First-principles data

MgZn$_{2}$HgSSe$_{3}$ [Pm, #6]
functional: r2SCAN meta-GGA
remark: doubtful: it includes the strain energy of another functional's geometry
energy of mixing from Mg3HgSSe3 and Zn3HgSSe3 in the Pm structure: 2.177 meV/atom